Task: estimate the PBEsol result for rhombohedral InGa₂Al₂Sb₅ (R3m, #160) (+5.4% shear strain between [11-20] and [1-100]).
Answer: mean NN distance 2.664 Å, shortest In–X distance (X in the first shell) 2.749 Å and longest In bond length in the first coordination shell 2.814 Å

Q: What does PBEsol give for monoclinic Pb₅Zr₃Ti₂O₁₅ (Cm, #8) (+2% uniaxial strain along [100], other dimensions held)?
A: The mean NN distance is 2.055 Å, the shortest Pb–X distance (X in the first shell) is 2.388 Å and the longest Pb bond length in the first coordination shell is 2.939 Å.